{"formula": "AlN (P63mc) with Si on 1.39% of the Al sites (6.7×10²⁰ cm⁻³)", "case": "periodic array of neutral dopants, at the undoped r2SCAN lattice, site symmetry m, no spin-orbit coupling", "xc": "LAK on r²SCAN geometries", "remark": "not checked against measurements; another form is close in energy, and other methods may prefer it", "share of the conduction band edge on Si [%]": 1.6, "spin splitting of the conduction band edge (minority minus majority) [eV]": -0.060}
{"formula": "gaseous PdCl2(cod)⁻", "case": "doublet, rearranged, anion of: dichloro(1,5-cyclooctadiene)palladium", "xc": "ωB97X-D3(BJ)", "shortest Pd-Cl distance [Å]": 2.387, "shortest Pd-C distance [Å]": 2.299}
{"formula": "gaseous NiF(iPr-amd)", "case": "name: (N,N'-diisopropylacetamidinato)fluoronickel", "xc": "PBE0-D3(BJ)//ωB97X-D3(BJ)", "remark": "not checked against measurements; the double hybrid and the other functionals disagree", "vertical electron affinity [eV]": 0.80}
{"formula": "cubic Pt", "sg": "Fm3̄m", "case": "loosely packed step along the [112̄] direction on the (111) facet, no reconstruction, monolayer-high, from the (354) vicinal surface with 11.1 Å wide terraces", "xc": "r²SCAN+rVV10 on rescaled PBEsol geometries", "remark": "such dipoles came out smaller than the few measured ones", "step dipole moment per period (positive if it lowers the work function) [D]": 0.285}
{"formula": "rutile GeO2", "sg": "P42/mnm", "case": "Fe on Ge's site", "xc": "DFT (r2SCAN)", "Bader charge of the Fe atom (defect charge +1) [e]": 2.02, "Bader charge of the Fe atom (defect charge 0) [e]": 1.87, "Bader charge of the Fe atom (defect charge -1) [e]": 1.94}
{"formula": "amorphous-phase SnO₂", "case": "reaction Sn-O + CH3OH → Sn-OCH3 + H-O of one molecule with one Sn-O bond, one scissile bond of 1.92 Å selected for a low-lying transition state, with 6 O around the target Sn and 2 Sn around the leaving O, whose other bond is at 140° to it", "xc": "rev-vdW-DF2 on r²SCAN+rVV10 geometries", "remark": "barely checked against measurements; a learned potential made the glass; other bonds change too; probably about 0.2 eV too low, to judge by coupled cluster on molecules; the search is unsure in glasses with a metal; includes the molecule's move from another atom, where it may react more easily; the attacked bond doesn't fully break", "activation barrier (from the molecule's lowest state beside the bond) [eV]": 0.45}
{"formula": "corundum (Al₂O₃)", "case": "Wᵢ, spin state with total moment 1 μB for defect charge -1 and 0 μB for defect charge -2", "xc": "HISS", "remark": "one charge is never the lowest (negative U); such values missed their lab check", "vertical emission energy if radiative (electron capture at charge -1) [eV]": 0.68, "vertical photoionization energy (electron release from charge -2) [eV]": 2.92, "vertical emission energy if radiative (hole capture at charge -2) [eV]": 6.53, "vertical photoionization energy (hole release from charge -1) [eV]": 8.77}
{"formula": "hexagonal Zr", "sg": "P6₃/mmc", "case": "Na_{Zr}", "xc": "DFT (r2SCAN)", "remark": "not checked against measurements", "solution energy (against bulk Na) [eV]": 1.68}
{"formula": "non-crystalline SiO₂ with free OH at an areal density of 1.4 nm⁻²", "case": "etch step (*O)2SiF2 + HF(g) → (*O)SiF3 + *OH (HF breaking the Si-O back bond; once the site has reacted with 1 HF), at the Si atom initially bonded to two F (1.58, 1.58 Å) and two O (1.59, 1.61 Å), 1.59 Å bond cleaved, 1.45 nm² surface cell", "xc": "transition-state theory on rev-vdW-DF2//r²SCAN+rVV10", "remark": "r2SCAN+rVV10 missed its lab check on barriers; one patch of a glass that a learned potential made; one site of one small amorphous model; the surface is metastable, as it has a lower form", "log10 of the rate of crossing the barrier in s⁻¹ (from the gas at 1 Torr, per free site, 25 °C)": -5.4, "log10 of the rate of crossing the barrier in s⁻¹ (from the gas at 1 Torr, per free site, 250 °C)": -2.2, "log10 of the rate of crossing the barrier in s⁻¹ (from the gas at 1 Torr, per free site, 600 °C)": -0.4, "log10 of the rate constant of crossing the barrier in s⁻¹ (from the adsorbed state, 25 °C)": -2.6, "log10 of the rate constant of crossing the barrier in s⁻¹ (from the adsorbed state, 250 °C)": 3.7, "log10 of the rate constant of crossing the barrier in s⁻¹ (from the adsorbed state, 600 °C)": 7.1}
{"formula": "the aqueous cleavage of the Si-Ge bond of Si(OH)3-Ge(GeH3)3 (a cluster model of SiGe) by HF", "case": "3 further explicit waters, etchant at 1 mol/L, associative path", "xc": "ωB97M-V/C-PCM//B3LYP-D4", "remark": "this method missed its lab check; ωB97M-V's barriers for Ge and SiGe are far above those from measured etch rates", "Gibbs energy barrier at 25 °C (largest rise from the reactants or any minimum reached first) [kJ/mol]": 64.6, "log10 of the Eyring rate per bond in s⁻¹ (25 °C, 1 mol/L of etchant)": 1.5}
{"formula": "Si(110) with an overlayer of SiO₂", "case": "Si atom (bonded to 1 H at 1.49 Å and 3 Si at 2.35 to 2.38 Å; 4.2 Å from the defect's centre; 0.9 Å into the Si from the interface) at interstitial H (charge +1; 0.1 Å into the amorphous SiO2 from the interface) in a stack", "xc": "hybrid DFT (HSE06)", "remark": "one small model of the interface; atoms move off their sites", "intrinsic-atomic-orbital (IAO) charge of Si (ground state) [e]": 0.03}
{"formula": "hydroxylated monoclinic HfO2(-111), with 2.3 terminal OH and 2.3 bridging OH per nm²", "case": "reaction O-H* + ZrBr4 → O-ZrBr3* + HBr (first ligand exchange), 1.31 nm² cell", "xc": "HSE06-D3(BJ)//r²SCAN+rVV10", "remark": "not checked against measurements", "reaction energy (from the separated reactants to the separated products, at the best site found) [eV]": -2.12}
{"formula": "O vacancy with added 2 F near the interface of HfO2/SiO2 on Si(001) (model 2)", "case": "in the silicon, 0.0 Å away from interface 1 with SiO₂, top (001) face", "xc": "HISS", "remark": "one site in one model; shallow levels aren't counted", "stable charge across the gap of Si [e]": 0.00}
{"formula": "In-Ga-Zn oxide (amorphous, 10:1:1 metal atomic ratio)", "case": "O atom (bonded to 3 In at 2.06 to 2.10 Å), defect-free, melt-quenched sample 7", "xc": "r²SCAN with semicore states", "remark": "such values missed their lab check; a learned potential made the glass", "quadrupole coupling C_Q of ¹⁷O [MHz]": 4.62}
{"formula": "reaction Ru(CH2CHCHCH2)(PhEt)* → Ru(CH2CHCHCH2)* + PhEt* on Ru(0001) precovered with 7.5 NH per nm²", "case": "1.59 nm² cell, PhEt: ethylbenzene", "xc": "RPBE//rev-vdW-DF2", "remark": "the layer has a lower arrangement that the search missed; the saddle has no imaginary mode on a rigid slab; the top lies below the separated reactants or products", "energy of the transition state relative to the gas-phase reactant [eV]": 1.91, "energy of the transition state less that on the clean surface, both relative to the gas [eV]": 2.23}
{"formula": "cubic AlRu", "sg": "Pm3̄m", "case": "Cd diffusing by the vacancy mechanism, occupying the Al lattice site, associated with a missing Al atom", "xc": "PBEsol on r²SCAN geometries", "remark": "the same calculation in r2SCAN missed its lab check; a structure wasn't relaxed in its final electronic state; an upper bound; the vacancy wasn't relaxed in its final electronic state", "activation energy of diffusion at a fixed vacancy concentration [eV]": 3.04}